First-principles data

Task: estimate the the Boltzmann equation for a metal (on r2SCAN's electron-phonon coupling, with PBEsol's spin-orbit correction) result for SnRh2La2 [C2/c].
Answer: r2SCAN electron mean free path at 300 K, including any spin-orbit correction 1.8 nm, ρph(300 K) from r2SCAN with any SOC correction 167.81 μΩ-cm, 300 K resistivity of 8-nm-wide square nanowires from r2SCAN, corrected for spin-orbit interaction where applicable 170.9 μΩ-cm, r2SCAN Drude scattering time τ of electrons at 300 K, including any SOC correction 5.4 fs, ratio of the resistivity along the least conductive direction to that along the most conductive 1.30 and smallest principal value of the phonon-limited resistivity tensor at 300 K 144.17 μΩ-cm

Task: estimate the r2SCAN result for the Cu4Pr3Si4(114) surface [Immm].
Answer: specific surface energy 1.31 J m-2

Task: estimate the r2SCAN result for ZnCu2Ni [P4/mmm].
Answer: K0 167 GPa

Task: estimate the Boltzmann equation in the hybrid HSE06 result for MgAs2O6 [P-31m].
Answer: κC/(κP + κC) at 300 K (phonon BTE, HSE06) 1.61 %, highest-to-lowest directional ratio of lattice thermal conductivity κl at 300 K obtained by solving the BTE with HSE06 2.80, lowest directional lattice thermal conductivity at 300 K from the Boltzmann transport equation with HSE06 8.73 W/(m K), mean phonon Γ/ω (HSE06, 300 K) 0.9 % and average κL at 300 K (HSE06, BTE) 19.24 W/(m K)

Q: What does HSE06 give for Ca3Al2O6 (C3A) [I4/mmm]?
A: The computed smallest direct gap is 4.40 eV.

Task: estimate the Meep, on r2SCAN result for Pd9Mn2Y [P4/mmm].
Answer: extinction ratio of the wire-grid polariser at a wavelength of 193 nm 12.0 dB and wire grid polarizer transmission (193 nm) 25 %

Q: What does r2SCAN+rVV10 give for K4(C4H4O6)2·H2O [C2]?
A: The modulus of rigidity is 10 GPa and the elastic modulus is 27 GPa.

Task: estimate the r2SCAN result for NbTiCaSrO6 [F-43m].
Answer: magnetic moment 0.00 μB/atom

Task: estimate the r2SCAN result for PdMg4Sr [Pmma].
Answer: K0 38 GPa

Task: estimate the r2SCAN result for Zr4N3 [R-3m].
Answer: calculated density 6.96 g/cc, energy relative to competing phases 29 meV/atom, crystal binding energy relative to isolated atoms 6.97 eV atom⁻¹ and density of states at the Fermi energy 0.38 per eV per atom

Q: What does r2SCAN give for OsLa3Si2 [Pnma]?
A: The magnetic moment is 0.00 μB/atom.

Q: What does r2SCAN give for calcite-type titanium(III) borate?
A: The modulus of rigidity is 78 GPa and the elastic modulus is 205 GPa.

Task: estimate the r2SCAN result for Nb3Te2 [I4/mmm].
Answer: r2SCAN electron-phonon resistivity at 300 K in the lowest-resistivity direction 24.40 μΩ-cm, maximum-to-minimum directional resistivity ratio from the r²SCAN functional 15.83, Ziman resistivity ρe-ph at T = 77 K (r²SCAN) 5.85 μΩ-cm, temperature coefficient of resistivity (TCR) due to electron-phonon scattering at 300 K, calculated with r2SCAN 0.358 % per K, Drude momentum relaxation time at T = 300 K calculated with r²SCAN 8.2 fs and unscreened plasma frequency ωp from the r²SCAN functional 4.10 eV

Task: estimate the r2SCAN result for CaP (calcium monophosphide) [P-62m].
Answer: lattice thermal conductivity along the a axis at 300 K from the Boltzmann transport equation with r2SCAN 8.36 W/(m K), r2SCAN lattice thermal conductivity κL in the b direction at 300 K from the phonon Boltzmann equation 8.36 W/(m K), κL along c at 300 K (r2SCAN-BTE) 8.98 W/(m K), phonon mean free path at 50% cumulative lattice thermal conductivity at 300 K (BTE, r2SCAN) 27.3 nm, mean κ_lat at 300 K with no phonon–isotope scattering (r2SCAN phonon BTE) 8.73 W/(m K) and four-phonon scattering fraction for heat-carrying modes at 300 K from the Boltzmann transport equation with r2SCAN 7.0 %

Q: What does Eliashberg theory (on r2SCAN's linear response, with PBEsol's spin-orbit correction) give for ThYN2 [P4/mmm]?
A: The Sommerfeld constant from r2SCAN with any spin-orbit coupling correction included is 3.31 mJ/(mol K²), the Tc (anisotropic Eliashberg, r2SCAN, any SOC correction included) is 0.3 K, the total EPC strength is 0.36, the superconducting transition temperature from isotropic Eliashberg theory is 0.2 K, the intrinsic London penetration depth from r²SCAN, with any correction for spin-orbit coupling is 42 nm and the intrinsic coherence length ξ0 (r²SCAN, SOC-corrected where applicable) is 3525 nm.

Task: estimate the PBEsol result for CoLu2Ge6 [C2/m].
Answer: electrical resistivity at 300 K 57.7 μΩ-cm